According to LDA, the (010) surface of Ag2SbTe2Se (Cmc21) (10.8 Å film) (remark: doubtful: it includes the strain energy of another functional's geometry) has an E_surf of 0.2 J/m^2.
At the r2SCAN level, Sb at the Al position in purple plague (AuAl2) (1 of 16 replaced) shows a cell length a of 6.049 Å, an average distance from the impurity site to the 4 nearest atoms of 2.715 Å and a ΔV_atom/V_atom of 2.170 %.